Computed values

[r²SCAN+rVV10] NaLa16Cu15Sb32 (I-42m): net moment = 0.00 μB/atom
[r2SCAN meta-GGA] Ce3Ni2Sn7 (Cmmm) (remark: the magnetic order is undecided): net moment = 0.07 μB/atom
[r²SCAN+rVV10] WMg3O6 (P2_1/c, no. 14): net moment = 0.00 μB/atom
[r2SCAN meta-GGA] Ba24CrHf5O36 (P-1) (remark: the magnetic order is undecided): net moment = 0.03 μB/atom